Calculated properties

Task: estimate the LDA result for the (110) facet of MnFe2CoNi2 [P4/mmm, No. 123] (t_film = 3.4 Å).
Answer: N(E) within ~0.2 eV of E_F 1.192 states/eV per atom, spin polarization ratio near the Fermi energy -49.24 % and highest spin moment of any atom 3.823 μ_B

Q: What does optB88-vdW give for neutral hafnium on the germanium site (HfGe) in Hf2NbGe [P4/mmm, No. 123] (32-atom supercell, elemental reference states) (remark: doubtful: it includes the strain energy of another functional's geometry)?
A: The formation energy is 1.93 eV.

Task: estimate the PBEsol result for RuCo2Cu [I-4m2, No. 119] (remark: doubtful).
Answer: N(E) within ~0.4 eV of E_F 1.470 states/eV per atom, spin polarization ratio near the Fermi energy -3.30 % and highest spin moment of any atom 0.774 μ_B

Q: What does HSE06 give for MgO [Fm-3m]?
A: The computed width of the largest electronic gap close to E_F is 6.561 eV and the computed gap between the highest occupied and lowest unoccupied levels is 6.561 eV.
In the lab, it shows a band gap of 7.8 eV (direct).

Task: estimate the r2SCAN result for the neutral xenon interstitial (Xe(i)) in Sr2Cu4GaSn3 [P-4m2, No. 115] (30-atom supercell, elemental reference states).
Answer: formation energy 5.16 eV

Q: What does PBEsol give for the (100) surface of Pb3Sn2SeTe4 [Imm2] (8.9 Å film)?
A: The E_vac − E_VBM is 4.41 eV.

Task: estimate the r2SCAN result for neutral germanium on the copper site (GeCu) (4-fold site) in Y2Cu3GaGe4 [P-4m2, No. 115] (cell size N_atoms = 30).
Answer: mean outward NN displacement Δr around the defect 0.086 Å and maximum atomic displacement in the host lattice 0.124 Å

Task: estimate the PET-OMAD-S (machine-learned potential) result for yttrium on the zirconium site (YZr) in ZrB2 [P-3m1, No. 164] (substitution level 1/18).
Answer: substitution energy E_sub 1.33 eV

Q: What does r²SCAN+SOC give for the neutral molybdenum vacancy (VMo) (site 2 of 2) in Mo2IrRh [Pmm2, No. 25] (cell size N_atoms = 32)?
A: The N(E) within ~0.4 eV of E_F is 0.815 states/eV per atom.

Task: estimate the HSE06 result for BaSrSbI [R3m].
Answer: length of lattice vector a 4.965 Å and lattice constant c 24.31 Å

Q: What does HSE12s give for the neutral titanium vacancy (VTi) in Zr2TiAl3 [P63/mmc, No. 194] (cell size N_atoms = 36) (remark: doubtful: the average over energy may be far from the value at the Fermi level itself, and can even change the other way)?
A: The N(E) within ~0.4 eV of E_F is 0.593 states/eV per atom.

Q: What does r2SCAN give for the (110) facet of Ru4Pt3 [I4/mmm, No. 139] (t_film = 3.8 Å)?
A: The N(E) within ~0.2 eV of E_F is 1.445 states/eV per atom.

Q: What does r2SCAN give for the (110) facet of Sc2ZrPd [P4/mmm, No. 123] (t_film = 11.6 Å)?
A: The computed VBM–CBM gap is 0.00 eV.

Q: What does HSE06 give for the (001) facet of LaAu6 [C2/c, No. 15] (t_film = 8.9 Å)?
A: The work function φ is 4.67 eV.

Task: estimate the r2SCAN result for molybdenum on the niobium site (MoNb) in NbIr2Rh [P4/mmm, No. 123] (substitution level 1/8).
Answer: substitution energy E_sub 1.48 eV

Task: estimate the r2SCAN result for a neutral Zn-on-In antisite in Y2Zn2In [P4/mbm] (30-atom cell).
Answer: mean outward NN displacement Δr around the defect -0.070 Å and maximum atomic displacement in the host lattice 0.073 Å

Task: estimate the HSE06 result for Bi2SOTe [I-4m2, No. 119].
Answer: computed VBM–CBM gap 0.36 eV

Task: estimate the SCAN result for Ag3VS3Se [R3m].
Answer: harmonic mean of the directional hole effective masses 0.702 m0 and median ħω of optical transitions 4.016 eV

Task: estimate the rev-vdW-DF2 result for Sb5As3Se12 [Pm].
Answer: harmonic mean of the directional hole effective masses 0.470 m0 and formation energy referenced to the Pnma phases of Sb2Se3 and As2Se3 11.65 meV atom⁻¹

Q: What does r2SCAN give for the (11-20) facet of InMnGaF6 [P312, No. 149] (t_film = 10.9 Å)?
A: The highest spin moment of any atom is 4.419 μ_B.

Q: What does WC give for the (110) facet of VWSn [I4/mmm, No. 139] (t_film = 8.9 Å)?
A: The magnetization M is 0.21 μB per atom.

Q: What does MACE-MPA-0 (machine-learned potential) give for the (10-10) facet of Ca3MnGa3Ge2 [P-62m, No. 189] (t_film = 12.0 Å)?
A: The E_surf is 0.83 J/m^2.

Task: estimate the r²SCAN+rVV10 result for Cu2SnCl6 [R3].
Answer: electron effective mass m* 0.51 m0

Q: What does PBEsol give for a (110) film of Ta4WMo (about 9 Å thick, with Fe for the outermost W)?
A: The N(E) within ~0.2 eV of E_F is 0.928 states/eV per atom.